Relaxed structures from a DFT study of an As vacancy near the interface of pseudomorphic Al0.25Ga0.75As on GaAs(001)

They can include metastable forms and reference structures, such as a clean host or a free molecule. Learned potentials proposed many of the starting structures, and made any amorphous part.

A periodic cell (Al12As95Ga84, net moment 1 μB), relaxed in r2SCAN:
191
Lattice="11.3359 0 0 0 11.3359 0 0 0 34.0223" pbc="T T T"
As 1.417 1.424 0.703
As 7.085 1.424 0.703
As 4.256 4.263 0.702
As 9.925 4.264 0.703
As 1.417 7.092 0.703
As 7.085 7.092 0.703
As 4.256 9.932 0.704
As 9.925 9.932 0.703
Ga 2.837 0.014 2.128
Ga 8.506 0.013 2.127
Ga 0.004 2.847 2.127
Ga 5.671 2.848 2.128
Ga 2.838 5.681 2.127
Ga 8.505 5.681 2.127
Ga 0.003 8.516 2.128
Ga 5.671 8.515 2.127
As 4.25 1.435 3.548
As 9.919 1.435 3.547
As 1.416 4.27 3.546
As 7.083 4.271 3.547
As 4.252 7.103 3.547
As 9.918 7.103 3.547
As 1.415 9.94 3.549
As 7.084 9.937 3.546
Ga 0 0.026 4.973
Ga 5.668 0.021 4.967
Ga 2.833 2.856 4.969
Ga 8.502 2.856 4.967
Ga 0 5.69 4.967
Ga 5.668 5.691 4.97
Ga 2.835 8.524 4.967
Ga 8.501 8.524 4.968
As 1.412 1.45 6.395
As 7.081 1.443 6.385
As 4.246 4.278 6.388
As 9.915 4.279 6.386
As 1.413 7.112 6.385
As 7.081 7.113 6.391
As 4.249 9.945 6.387
As 9.914 9.947 6.388
Ga 2.833 0.029 7.808
Ga 8.497 0.031 7.81
Ga 5.664 2.861 7.806
Ga 11.329 2.874 7.817
Ga 2.829 5.699 7.81
Ga 8.501 5.698 7.81
Ga 5.664 8.533 7.813
Ga 11.334 8.533 7.806
As 4.246 1.45 9.228
As 9.909 1.452 9.229
As 1.405 4.3 9.239
As 7.078 4.281 9.224
As 4.239 7.121 9.23
As 9.915 7.122 9.227
As 1.412 9.952 9.225
As 7.076 9.957 9.234
Ga -0.001 0.041 10.643
Ga 2.82 2.866 10.643
Ga 5.66 5.7 10.639
Ga 8.501 8.542 10.647
Ga 5.66 0.04 10.661
Ga 8.488 2.868 10.652
Ga 11.333 5.732 10.67
Ga 2.824 8.541 10.656
As 1.413 1.449 12.067
As 7.071 1.457 12.088
As 4.234 4.287 12.054
As 9.915 4.288 12.058
As 7.074 7.124 12.051
As 1.402 7.167 12.109
As 4.228 9.967 12.079
As 9.92 9.965 12.064
Ga 2.814 0.041 13.522
Ga 8.513 0.036 13.49
Ga 5.62 2.87 13.497
Ga 11.329 2.872 13.478
Ga 2.826 5.701 13.478
Ga 8.496 5.711 13.461
Ga 5.656 8.541 13.468
Ga 0.003 8.626 13.553
As 9.93 1.461 14.912
As 1.419 4.267 14.895
As 7.056 4.301 14.864
As 4.229 7.135 14.887
As 9.914 7.132 14.877
As 7.079 9.952 14.884
As 4.186 1.475 14.955
As 1.366 10.104 15.045
Ga 5.679 0.063 16.281
Ga 8.482 2.89 16.256
Ga 5.655 5.709 16.287
Ga 11.317 5.685 16.265
Ga 2.777 8.534 16.291
Ga 8.506 8.538 16.294
Ga 2.704 2.829 16.462
Ga 0.012 0.312 16.614
As 7.122 1.422 17.703
As 9.978 4.198 17.668
As 4.267 4.273 17.702
As 1.421 7.064 17.703
As 7.127 7.069 17.696
As 4.293 9.9 17.667
As 9.924 9.943 17.716
Ga 0.199 2.434 18.598
Ga 5.706 2.853 19.075
Ga 2.825 5.623 19.133
Ga 8.559 5.619 19.107
Ga 5.702 8.457 19.134
Ga 11.325 8.478 19.08
Ga 8.512 11.315 19.151
Ga 3.069 11.114 19.335
As 1.369 4.061 20.343
As 10.017 1.425 20.422
As 4.294 1.452 20.545
As 7.117 4.234 20.528
As 4.252 7.058 20.532
As 9.943 7.058 20.527
As 1.399 9.878 20.546
As 7.092 9.89 20.548
Al 0.035 5.551 21.836
Al 11.329 0.016 21.926
Ga 2.796 2.843 21.921
Ga 8.58 2.808 21.89
Al 5.687 5.648 21.938
Ga 2.861 8.46 21.975
Ga 8.523 8.471 21.955
Al 5.695 11.311 21.961
As 7.133 1.405 23.333
As 4.259 4.229 23.339
As 9.953 4.231 23.342
As 1.411 7.005 23.311
As 9.944 9.905 23.349
As 1.428 1.395 23.359
As 7.095 7.06 23.364
As 4.264 9.908 23.372
Ga 0.016 8.458 24.749
Ga 0.017 2.816 24.778
Ga 5.691 2.814 24.754
Ga 2.85 5.645 24.769
Ga 8.525 5.644 24.768
Ga 5.686 8.484 24.787
Ga 2.842 11.323 24.788
Ga 8.523 11.316 24.775
As 4.271 1.407 26.191
As 9.932 1.404 26.199
As 1.433 4.236 26.199
As 7.1 4.232 26.188
As 4.258 7.069 26.196
As 9.933 7.068 26.192
As 1.425 9.885 26.185
As 7.102 9.907 26.199
Ga 2.853 2.824 27.621
Ga 8.513 2.821 27.622
Al 0.015 5.656 27.612
Al 5.683 5.654 27.606
Ga 2.845 8.488 27.623
Ga 8.519 8.489 27.622
Al 0.013 11.314 27.605
Al 5.682 11.327 27.613
As 1.425 1.401 29.029
As 7.09 1.407 29.04
As 4.267 4.249 29.037
As 9.932 4.248 29.035
As 1.422 7.074 29.04
As 7.091 7.072 29.034
As 4.264 9.916 29.035
As 9.933 9.915 29.038
Ga 0.011 2.827 30.455
Ga 5.678 2.831 30.463
Ga 2.845 5.664 30.462
Ga 8.512 5.664 30.46
Ga 0.01 8.498 30.463
Ga 5.678 8.497 30.459
Ga 2.844 11.332 30.46
Ga 8.512 11.332 30.462
As 4.256 1.419 31.883
As 9.926 1.419 31.882
As 1.424 4.249 31.881
As 7.093 4.252 31.884
As 4.257 7.087 31.883
As 9.924 7.086 31.884
As 1.425 9.92 31.884
As 7.092 9.918 31.883
Al 0.008 0.005 33.301
Al 5.675 0.004 33.301
Ga 2.84 2.838 33.309
Ga 8.51 2.838 33.309
Al 0.007 5.671 33.3
Al 5.675 5.673 33.301
Ga 2.841 8.507 33.31
Ga 8.509 8.506 33.309

A periodic cell (Al12As95Ga84, charge +1), relaxed in r2SCAN:
191
Lattice="11.3359 0 0 0 11.3359 0 0 0 34.0223" pbc="T T T"
As 1.419 1.415 0.699
As 7.086 1.415 0.699
As 4.258 4.254 0.699
As 9.926 4.254 0.7
As 1.419 7.083 0.699
As 7.087 7.083 0.699
As 4.258 9.922 0.699
As 9.926 9.922 0.698
Ga 0.002 2.829 2.12
Ga 5.669 2.829 2.12
Ga 2.835 5.663 2.12
Ga 8.503 5.664 2.119
Ga 0.001 8.498 2.119
Ga 5.67 8.497 2.119
Ga 2.835 11.332 2.119
Ga 8.504 11.331 2.119
As 4.255 1.407 3.54
As 9.924 1.407 3.539
As 1.421 4.24 3.542
As 7.088 4.243 3.538
As 4.256 7.075 3.539
As 9.923 7.076 3.539
As 1.42 9.911 3.538
As 7.089 9.909 3.539
Ga 2.835 2.817 4.959
Ga 8.503 2.82 4.952
Ga 0.001 5.654 4.955
Ga 5.669 5.654 4.955
Ga 2.835 8.488 4.952
Ga 8.503 8.487 4.956
Ga 0.001 11.322 4.956
Ga 5.669 11.321 4.954
As 1.42 1.393 6.383
As 7.089 1.399 6.373
As 4.256 4.232 6.378
As 9.921 4.232 6.375
As 1.421 7.067 6.373
As 7.088 7.065 6.38
As 4.255 9.898 6.375
As 9.923 9.9 6.377
Ga 5.673 2.81 7.79
Ga 11.334 2.812 7.791
Ga 2.834 5.647 7.788
Ga 8.502 5.641 7.793
Ga 0.002 8.477 7.789
Ga 5.665 8.477 7.791
Ga 2.836 11.303 7.796
Ga 8.502 11.315 7.787
As 4.255 1.39 9.21
As 9.917 1.391 9.214
As 1.419 4.228 9.209
As 7.089 4.22 9.222
As 4.252 7.054 9.217
As 9.925 7.056 9.212
As 1.426 9.875 9.223
As 7.086 9.895 9.208
Ga 2.838 2.809 10.619
Ga 8.503 2.801 10.639
Ga 0 5.635 10.627
Ga 5.663 5.633 10.63
Ga 2.832 8.446 10.65
Ga 8.498 8.469 10.614
Ga 0.008 11.308 10.612
Ga 5.665 11.302 10.621
As 1.419 1.393 12.036
As 7.087 7.051 12.04
As 4.25 9.886 12.048
As 9.929 9.884 12.027
As 7.064 1.391 12.058
As 4.245 4.214 12.059
As 9.932 4.216 12.06
As 1.432 6.997 12.089
Ga 2.858 0.007 13.442
Ga 11.325 8.442 13.43
Ga 5.663 8.457 13.449
Ga 8.49 11.284 13.423
Ga 0.05 2.829 13.47
Ga 5.64 2.806 13.49
Ga 2.826 5.547 13.55
Ga 8.503 5.635 13.452
As 9.895 1.433 14.848
As 1.457 9.872 14.838
As 4.225 1.385 14.929
As 7.082 4.227 14.878
As 9.937 7.034 14.876
As 4.241 7.051 14.881
As 7.105 9.867 14.853
As 1.47 4.061 15.046
Ga 11.094 11.067 16.03
Ga 5.687 11.284 16.243
Ga 8.462 2.802 16.31
Ga 0.053 5.632 16.274
Ga 5.638 5.619 16.286
Ga 8.487 8.436 16.271
Ga 2.859 8.482 16.312
Ga 2.764 2.472 16.65
As 7.036 1.413 17.702
As 4.22 4.2 17.715
As 9.898 4.271 17.671
As 1.412 7.087 17.704
As 7.039 7.077 17.699
As 9.883 9.886 17.727
As 4.229 9.973 17.685
Ga 2.777 0.376 18.762
Ga 8.464 0.027 19.094
Ga 2.861 5.691 19.094
Ga 8.495 5.72 19.138
Ga 0.054 8.546 19.135
Ga 5.643 8.546 19.118
Ga 5.679 2.883 19.156
Ga 11.138 3.074 19.344
As 1.483 10.114 20.359
As 9.894 1.409 20.544
As 4.222 1.451 20.489
As 7.105 4.293 20.55
As 4.243 7.122 20.527
As 9.935 7.136 20.528
As 7.086 9.937 20.53
As 1.462 4.299 20.565
Al 0.046 0.016 21.92
Al 5.645 0.028 21.912
Ga 2.831 8.625 21.867
Ga 2.86 2.836 21.979
Ga 8.492 2.882 21.99
Al 5.668 5.711 21.952
Al 11.334 5.726 21.965
Ga 8.508 8.534 21.966
As 7.064 1.435 23.35
As 1.432 7.171 23.318
As 9.941 9.962 23.346
As 1.413 1.44 23.37
As 4.26 4.292 23.365
As 9.936 4.29 23.374
As 7.086 7.114 23.368
As 4.253 9.963 23.352
Ga 2.836 0.028 24.791
Ga 8.507 0.031 24.773
Ga 0.008 2.864 24.798
Ga 5.669 2.866 24.792
Ga 2.836 5.727 24.763
Ga 8.503 5.7 24.797
Ga 0.005 8.539 24.781
Ga 5.666 8.536 24.782
As 4.253 1.445 26.203
As 9.917 1.445 26.2
As 1.428 4.295 26.189
As 7.091 4.274 26.206
As 4.252 7.119 26.199
As 9.926 7.118 26.199
As 1.423 9.944 26.205
As 7.093 9.948 26.193
Al 0 0.024 27.617
Al 5.673 0.024 27.617
Ga 2.838 2.868 27.625
Ga 8.504 2.856 27.636
Al 0.004 5.695 27.617
Al 5.668 5.693 27.616
Ga 2.836 8.526 27.635
Ga 8.504 8.528 27.628
As 1.417 1.438 29.032
As 7.085 1.431 29.042
As 4.26 4.277 29.04
As 9.93 4.276 29.038
As 1.417 7.1 29.041
As 7.085 7.101 29.036
As 4.262 9.943 29.038
As 9.927 9.943 29.039
Ga 2.836 0.019 30.459
Ga 8.504 0.014 30.465
Ga 5.67 2.849 30.464
Ga 0.003 2.85 30.463
Ga 2.836 5.683 30.466
Ga 8.504 5.684 30.462
Ga 0.002 8.517 30.464
Ga 5.671 8.517 30.463
As 4.254 1.429 31.882
As 9.923 1.429 31.882
As 1.422 4.261 31.883
As 7.091 4.261 31.882
As 4.255 7.097 31.883
As 9.922 7.096 31.882
As 1.423 9.931 31.88
As 7.09 9.928 31.883
Al 0.002 0.006 33.297
Al 5.669 0.005 33.298
Ga 2.836 2.839 33.307
Ga 8.504 2.84 33.307
Al 0.001 5.673 33.299
Al 5.67 5.673 33.298
Ga 2.836 8.509 33.306
Ga 8.504 8.507 33.307

A periodic cell (Al12As95Ga84, charge +1), relaxed in r2SCAN:
191
Lattice="11.3359 0 0 0 11.3359 0 0 0 34.0223" pbc="T T T"
As 1.414 1.415 0.699
As 7.082 1.415 0.699
As 4.253 4.254 0.7
As 9.921 4.253 0.699
As 1.414 7.083 0.699
As 7.082 7.083 0.699
As 4.252 9.922 0.699
As 9.92 9.921 0.7
Ga 2.833 0.001 2.115
Ga 8.501 0 2.116
Ga 0 2.834 2.115
Ga 5.668 2.835 2.116
Ga 2.834 5.669 2.116
Ga 8.502 5.668 2.115
Ga -0.001 8.502 2.116
Ga 5.667 8.503 2.115
As 4.25 1.417 3.535
As 9.919 1.417 3.535
As 1.416 4.251 3.535
As 7.084 4.252 3.536
As 4.251 7.086 3.536
As 9.919 7.085 3.536
As 1.416 9.921 3.535
As 7.083 9.92 3.536
Ga 5.667 0.001 4.947
Ga 11.335 0 4.949
Ga 2.834 2.836 4.948
Ga 8.503 2.835 4.946
Ga 0 5.668 4.947
Ga 5.668 5.669 4.948
Ga 2.833 8.504 4.946
Ga 8.501 8.502 4.947
As 1.417 1.418 6.371
As 7.085 1.418 6.367
As 4.251 4.253 6.37
As 9.919 4.251 6.37
As 1.417 7.086 6.367
As 7.085 7.086 6.371
As 4.25 9.92 6.37
As 9.918 9.919 6.37
Ga 2.833 0.001 7.781
Ga 8.498 0 7.778
Ga 0 2.835 7.782
Ga 5.672 2.836 7.778
Ga 2.835 5.673 7.778
Ga 8.503 5.668 7.781
Ga 5.667 8.504 7.781
Ga 11.335 8.499 7.778
As 4.255 1.42 9.202
As 9.914 1.417 9.202
As 1.418 4.257 9.202
As 7.086 4.252 9.206
As 4.25 7.087 9.206
As 9.919 7.085 9.206
As 1.415 9.916 9.202
As 7.083 9.92 9.206
Ga 5.665 0 10.614
Ga 2.845 2.847 10.606
Ga 8.505 2.837 10.614
Ga 5.673 5.674 10.614
Ga 11.334 5.667 10.615
Ga 2.835 8.507 10.614
Ga 8.496 8.498 10.614
Ga 11.324 11.326 10.606
As 1.417 1.418 12.007
As 7.085 1.419 12.041
As 4.257 4.259 12.042
As 9.919 4.252 12.043
As 1.417 7.087 12.041
As 7.084 7.086 12.044
As 4.25 9.921 12.043
As 9.912 9.914 12.042
Ga 2.818 0.017 13.421
Ga 0.015 2.82 13.421
Ga 5.69 2.857 13.452
Ga 2.855 5.692 13.452
Ga 8.502 5.67 13.457
Ga 5.668 8.503 13.457
Ga 11.315 8.482 13.452
Ga 8.48 11.316 13.452
As 4.264 1.389 14.863
As 9.905 1.449 14.863
As 1.387 4.267 14.862
As 7.103 4.253 14.893
As 4.252 7.104 14.893
As 9.917 7.069 14.893
As 1.448 9.907 14.864
As 7.067 9.919 14.893
Ga 3.057 3.059 16.103
Ga 11.115 11.117 16.103
Ga 8.516 2.852 16.34
Ga 5.695 5.696 16.287
Ga 11.318 5.655 16.336
Ga 2.851 8.517 16.34
Ga 8.477 8.478 16.29
Ga 5.653 11.32 16.337
As 7.084 1.416 17.713
As 1.415 7.084 17.713
As 7.084 7.085 17.738
As 10.051 4.122 17.758
As 4.284 4.285 17.755
As 9.889 9.89 17.755
As 4.122 10.051 17.758
Ga 2.531 0.298 19.042
Ga 0.302 2.526 19.037
Ga 8.559 5.612 19.128
Ga 5.612 8.56 19.129
Ga 8.496 0.026 19.159
Ga 5.674 2.808 19.158
Ga 2.807 5.675 19.159
Ga 0.025 8.496 19.158
As 4.192 1.422 20.518
As 9.968 1.416 20.521
As 1.421 4.191 20.517
As 7.097 4.246 20.539
As 4.246 7.097 20.539
As 9.919 7.079 20.54
As 7.079 9.92 20.541
As 1.415 9.967 20.522
Al 5.637 0.001 21.933
Al 0.001 5.637 21.932
Ga 8.528 2.835 21.953
Ga 2.855 2.856 21.99
Al 5.674 5.674 21.954
Ga 2.835 8.528 21.953
Ga 8.496 8.496 21.972
Al 11.316 11.317 21.976
As 7.078 1.411 23.342
As 1.41 7.078 23.342
As 1.413 1.413 23.369
As 4.27 4.27 23.386
As 9.929 4.25 23.374
As 7.08 7.08 23.377
As 4.25 9.929 23.375
As 9.91 9.91 23.388
Ga 2.826 0.006 24.799
Ga 8.487 -0.001 24.792
Ga 0.006 2.827 24.799
Ga 5.681 2.833 24.791
Ga 2.833 5.681 24.791
Ga 8.504 5.664 24.798
Ga 5.664 8.505 24.798
Ga 11.335 8.487 24.792
As 4.254 1.42 26.206
As 9.91 1.416 26.207
As 7.091 4.247 26.213
As 1.42 4.254 26.207
As 4.246 7.091 26.213
As 9.918 7.081 26.214
As 1.416 9.911 26.206
As 7.081 9.918 26.214
Al 5.664 0.002 27.628
Ga 2.837 2.837 27.633
Ga 8.505 2.832 27.641
Al 0.001 5.665 27.628
Al 5.667 5.667 27.622
Ga 2.832 8.505 27.641
Ga 8.502 8.502 27.637
Al 11.332 11.332 27.619
As 1.412 1.412 29.038
As 7.08 1.413 29.047
As 4.255 4.256 29.046
As 9.924 4.253 29.049
As 1.412 7.081 29.047
As 7.08 7.08 29.044
As 4.253 9.925 29.049
As 9.922 9.922 29.046
Ga 2.831 0.002 30.466
Ga 8.501 -0.001 30.467
Ga 0.002 2.831 30.466
Ga 5.667 2.834 30.467
Ga 2.834 5.668 30.467
Ga 8.501 5.668 30.467
Ga -0.001 8.502 30.467
Ga 5.667 8.502 30.467
As 4.248 1.419 31.885
As 9.918 1.417 31.885
As 1.418 4.249 31.885
As 7.085 4.25 31.886
As 4.25 7.086 31.886
As 9.917 7.086 31.886
As 1.416 9.919 31.886
As 7.085 9.918 31.886
Al -0.001 0 33.299
Al 5.667 0 33.298
Ga 2.834 2.835 33.306
Ga 8.502 2.834 33.305
Al 0 5.668 33.298
Al 5.668 5.668 33.299
Ga 2.833 8.503 33.305
Ga 8.501 8.502 33.306

A periodic cell (Al12As95Ga84, charge +3), relaxed in r2SCAN:
191
Lattice="11.3359 0 0 0 11.3359 0 0 0 34.0223" pbc="T T T"
As 1.416 1.411 0.693
As 7.084 1.411 0.693
As 4.252 4.247 0.692
As 9.92 4.248 0.693
As 1.416 7.08 0.693
As 7.084 7.079 0.693
As 4.252 9.916 0.693
As 9.92 9.915 0.693
Ga 0.005 2.832 2.124
Ga 5.672 2.833 2.123
Ga 2.839 5.666 2.123
Ga 8.506 5.667 2.124
Ga 0.005 8.501 2.124
Ga 5.673 8.501 2.123
Ga 2.838 11.335 2.123
Ga 8.508 11.334 2.124
As 4.261 1.412 3.534
As 9.932 1.411 3.537
As 1.427 4.247 3.534
As 7.094 4.248 3.535
As 4.263 7.079 3.535
As 9.929 7.08 3.534
As 1.427 9.916 3.535
As 7.095 9.914 3.534
Ga 2.849 2.833 4.965
Ga 8.517 2.833 4.964
Ga 0.014 5.666 4.963
Ga 5.684 5.667 4.968
Ga 2.849 8.5 4.964
Ga 8.517 8.5 4.965
Ga 0.018 11.334 4.97
Ga 5.682 11.335 4.963
As 1.442 1.414 6.381
As 7.104 1.413 6.371
As 4.271 4.246 6.376
As 9.938 4.248 6.374
As 1.436 7.08 6.371
As 7.106 7.081 6.378
As 4.272 9.914 6.373
As 9.939 9.913 6.376
Ga 8.524 -0.001 7.801
Ga 0.023 2.835 7.805
Ga 5.693 2.83 7.804
Ga 2.856 5.666 7.802
Ga 8.529 5.667 7.809
Ga 0.024 8.496 7.805
Ga 5.693 8.504 7.806
Ga 2.868 11.333 7.81
As 4.296 1.407 9.225
As 9.943 1.414 9.21
As 7.115 4.244 9.214
As 1.443 4.252 9.216
As 4.276 7.083 9.209
As 9.951 7.08 9.223
As 1.445 9.915 9.21
As 7.117 9.918 9.218
Ga 2.863 2.825 10.628
Ga 8.536 2.832 10.644
Ga 5.701 5.67 10.629
Ga 2.868 8.504 10.636
Ga 8.538 8.506 10.646
Ga 0.026 11.331 10.634
Ga 5.726 0.001 10.666
Ga 0.033 5.666 10.656
As 1.441 1.414 12.039
As 4.286 4.24 12.03
As 7.12 7.082 12.043
As 7.174 1.4 12.093
As 9.956 4.235 12.064
As 1.443 7.106 12.062
As 4.284 9.92 12.05
As 9.957 9.925 12.062
Ga 5.727 2.843 13.443
Ga 2.884 5.68 13.436
Ga 0.005 2.78 13.486
Ga 8.535 5.665 13.464
Ga 0.028 8.53 13.505
Ga 5.714 8.506 13.46
Ga 2.828 11.31 13.454
Ga 8.626 0.007 13.566
As 4.298 1.377 14.84
As 7.137 4.232 14.878
As 1.402 4.273 14.851
As 4.301 7.066 14.855
As 9.942 7.088 14.881
As 1.449 9.945 14.934
As 7.121 9.927 14.883
As 10.113 1.359 15.054
Ga 3.111 3.082 16.034
Ga 8.537 2.777 16.284
Ga 0.03 5.705 16.315
Ga 5.736 5.684 16.276
Ga 2.884 8.48 16.255
Ga 8.552 8.533 16.297
Ga 5.689 11.308 16.315
Ga 0.378 0.07 16.672
As 7.08 1.415 17.704
As 4.291 4.291 17.73
As 9.893 4.277 17.672
As 1.415 7.129 17.703
As 7.089 7.132 17.701
As 4.201 9.942 17.686
As 9.975 9.952 17.715
Ga 2.458 0.046 18.762
Ga 5.625 2.776 19.14
Ga 2.808 5.708 19.098
Ga 8.444 5.677 19.138
Ga 5.624 8.528 19.121
Ga 8.479 11.305 19.097
Ga 11.282 8.487 19.161
Ga 11.083 3.042 19.353
As 4.045 1.35 20.353
As 7.037 4.23 20.526
As 1.435 4.265 20.542
As 4.228 7.091 20.529
As 1.383 9.94 20.487
As 7.054 9.922 20.528
As 9.857 1.379 20.566
As 9.869 7.067 20.551
Al 5.544 0.006 21.846
Ga 2.824 2.781 21.937
Al 5.635 5.662 21.947
Ga 2.808 8.527 21.927
Ga 8.437 2.841 21.986
Al 11.295 5.671 21.964
Ga 8.458 8.502 21.966
Al 11.328 11.316 21.956
As 6.986 1.391 23.315
As 4.216 4.237 23.343
As 1.388 7.098 23.344
As 4.219 9.931 23.347
As 1.383 1.412 23.366
As 9.889 4.246 23.37
As 7.045 7.076 23.365
As 9.887 9.921 23.358
Ga 5.63 2.829 24.778
Ga 11.305 2.827 24.793
Ga 2.8 5.664 24.767
Ga 8.47 5.668 24.79
Ga 5.632 8.505 24.776
Ga 11.302 8.502 24.785
Ga 2.804 11.333 24.785
Ga 8.441 11.333 24.757
As 4.22 1.415 26.199
As 9.869 1.409 26.181
As 1.391 4.25 26.193
As 7.055 4.24 26.192
As 4.218 7.082 26.185
As 9.891 7.084 26.198
As 1.391 9.913 26.197
As 7.053 9.915 26.192
Al 5.643 -0.001 27.616
Ga 2.809 2.835 27.624
Ga 8.474 2.831 27.623
Al 5.641 5.667 27.607
Al 11.313 5.667 27.616
Ga 2.809 8.497 27.623
Ga 8.477 8.504 27.623
Al 11.301 11.334 27.604
As 1.387 1.41 29.025
As 7.062 1.41 29.034
As 9.901 4.248 29.03
As 4.234 4.252 29.031
As 1.395 7.078 29.034
As 7.061 7.078 29.028
As 4.234 9.916 29.031
As 9.901 9.919 29.032
Ga 8.486 -0.001 30.461
Ga 5.651 2.834 30.459
Ga 11.319 2.832 30.459
Ga 2.819 5.666 30.461
Ga 8.485 5.667 30.457
Ga 5.652 8.5 30.459
Ga 11.32 8.501 30.46
Ga 2.814 11.334 30.454
As 4.237 1.413 31.871
As 9.907 1.414 31.875
As 1.407 4.245 31.874
As 7.076 4.246 31.874
As 4.24 7.082 31.875
As 9.907 7.081 31.873
As 1.407 9.914 31.874
As 7.075 9.913 31.875
Al 5.661 -0.001 33.297
Al 11.33 -0.001 33.298
Ga 2.828 2.832 33.304
Ga 8.496 2.833 33.305
Al 5.663 5.667 33.298
Al 11.33 5.667 33.297
Ga 2.829 8.501 33.304
Ga 8.496 8.5 33.305

A periodic cell (Al12As95Ga84, charge +3), relaxed in r2SCAN:
191
Lattice="11.3359 0 0 0 11.3359 0 0 0 34.0223" pbc="T T T"
As 1.416 1.422 0.693
As 7.084 1.421 0.693
As 4.252 4.258 0.693
As 9.92 4.258 0.693
As 1.416 7.089 0.693
As 7.084 7.09 0.693
As 4.252 9.926 0.694
As 9.92 9.926 0.692
Ga 2.829 0.003 2.124
Ga 8.497 0.001 2.123
Ga 5.662 2.836 2.124
Ga 11.332 2.836 2.123
Ga 2.829 5.669 2.124
Ga 8.497 5.67 2.123
Ga 5.664 8.504 2.123
Ga 11.331 8.504 2.123
As 4.239 1.423 3.537
As 9.91 1.422 3.534
As 1.405 4.256 3.535
As 7.073 4.258 3.534
As 4.242 7.09 3.534
As 9.908 7.091 3.535
As 1.405 9.927 3.534
As 7.074 9.925 3.535
Ga 5.653 0.002 4.965
Ga 11.32 0.003 4.966
Ga 2.817 2.836 4.969
Ga 8.487 2.836 4.962
Ga 5.653 5.671 4.966
Ga 11.321 5.67 4.965
Ga 2.82 8.505 4.962
Ga 8.486 8.504 4.967
As 1.392 1.423 6.381
As 7.065 1.423 6.371
As 4.23 4.258 6.376
As 9.896 4.257 6.373
As 1.397 7.092 6.371
As 7.063 7.091 6.378
As 4.231 9.923 6.374
As 9.898 9.926 6.376
Ga 2.811 0 7.805
Ga 8.476 0.005 7.804
Ga 5.645 2.836 7.802
Ga 11.302 2.838 7.81
Ga 2.809 5.675 7.804
Ga 8.476 5.667 7.806
Ga 5.64 8.504 7.809
Ga 11.314 8.505 7.801
As 4.225 1.422 9.211
As 9.873 1.43 9.225
As 1.388 4.258 9.211
As 7.051 4.255 9.218
As 4.218 7.092 9.223
As 9.892 7.09 9.209
As 1.389 9.92 9.216
As 7.053 9.929 9.214
Ga 5.633 0.004 10.644
Ga 11.306 0.011 10.628
Ga 2.806 2.84 10.634
Ga 5.63 5.665 10.646
Ga 11.301 5.669 10.636
Ga 8.467 8.501 10.629
Ga 8.444 2.835 10.666
Ga 2.8 8.507 10.656
As 1.39 1.421 12.039
As 7.048 7.09 12.042
As 9.882 9.932 12.03
As 6.994 1.438 12.093
As 4.211 4.247 12.062
As 9.884 4.254 12.05
As 1.39 7.067 12.062
As 4.213 9.937 12.064
Ga 11.285 8.494 13.436
Ga 8.441 11.329 13.443
Ga 2.828 0.056 13.486
Ga 0.004 2.862 13.454
Ga 2.804 5.642 13.505
Ga 8.454 5.666 13.46
Ga 5.633 8.506 13.464
Ga 5.543 2.829 13.566
As 9.869 1.462 14.84
As 1.383 4.227 14.933
As 7.048 4.245 14.883
As 4.225 7.085 14.881
As 9.866 7.108 14.854
As 1.432 9.899 14.851
As 7.031 9.94 14.878
As 4.055 1.479 15.054
Ga 11.061 11.094 16.033
Ga 5.63 0.058 16.28
Ga 8.479 2.863 16.319
Ga 5.616 5.64 16.294
Ga 11.282 5.693 16.25
Ga 2.802 8.466 16.319
Ga 8.434 8.489 16.279
Ga 2.455 2.767 16.669
As 7.086 1.415 17.704
As 4.196 4.221 17.714
As 9.97 4.234 17.685
As 1.413 7.039 17.703
As 7.077 7.039 17.7
As 4.276 9.896 17.672
As 9.884 9.884 17.729
Ga 0.37 2.782 18.76
Ga 8.545 0.056 19.139
Ga 5.69 2.865 19.095
Ga 8.545 5.645 19.12
Ga 0.026 8.464 19.098
Ga 5.723 8.494 19.138
Ga 2.883 5.682 19.16
Ga 3.084 11.127 19.354
As 10.117 1.485 20.355
As 1.451 4.222 20.485
As 7.122 4.244 20.525
As 4.295 7.106 20.549
As 9.936 7.088 20.529
As 1.408 9.892 20.546
As 7.136 9.935 20.526
As 4.3 1.465 20.564
Al 0.017 0.048 21.917
Ga 8.627 2.832 21.862
Al 0.028 5.645 21.909
Al 5.711 5.668 21.95
Ga 2.836 2.86 21.976
Ga 2.88 8.492 21.987
Ga 8.533 8.51 21.963
Al 5.726 11.335 21.963
As 7.174 1.433 23.313
As 9.963 4.252 23.348
As 1.436 7.063 23.347
As 9.963 9.942 23.34
As 1.441 1.414 23.366
As 4.291 4.259 23.36
As 7.116 7.087 23.365
As 4.291 9.935 23.37
Ga 2.865 0.007 24.792
Ga 8.54 0.004 24.776
Ga 0.029 2.836 24.786
Ga 5.729 2.835 24.756
Ga 2.866 5.668 24.786
Ga 8.537 5.666 24.776
Ga 0.032 8.507 24.767
Ga 5.7 8.503 24.79
As 4.296 1.428 26.182
As 9.944 1.423 26.199
As 1.446 4.252 26.198
As 7.12 4.252 26.192
As 4.275 7.091 26.199
As 9.949 7.093 26.186
As 1.447 9.917 26.193
As 7.12 9.926 26.192
Al 5.696 0.003 27.611
Ga 2.869 2.836 27.617
Ga 8.527 2.835 27.627
Al 0.025 5.673 27.612
Al 5.694 5.667 27.61
Ga 2.857 8.503 27.627
Ga 8.529 8.504 27.619
Al 0.025 11.335 27.612
As 1.44 1.417 29.025
As 7.102 1.419 29.034
As 4.276 4.259 29.032
As 9.942 4.261 29.031
As 1.433 7.087 29.034
As 7.103 7.087 29.028
As 4.275 9.928 29.03
As 9.942 9.925 29.032
Ga 2.851 0.002 30.459
Ga 8.518 0.001 30.46
Ga 0.019 2.835 30.454
Ga 5.684 2.835 30.461
Ga 2.85 5.669 30.459
Ga 8.518 5.67 30.459
Ga 0.015 8.503 30.461
Ga 5.685 8.503 30.457
As 4.26 1.423 31.875
As 9.931 1.424 31.872
As 1.429 4.254 31.873
As 7.097 4.255 31.874
As 4.261 7.091 31.873
As 9.928 7.091 31.875
As 1.429 9.923 31.874
As 7.096 9.922 31.874
Al 0.006 0.002 33.297
Al 5.674 0.001 33.298
Ga 2.84 2.835 33.305
Ga 8.509 2.835 33.304
Al 0.006 5.669 33.297
Al 5.674 5.669 33.298
Ga 2.84 8.503 33.305
Ga 8.508 8.504 33.305
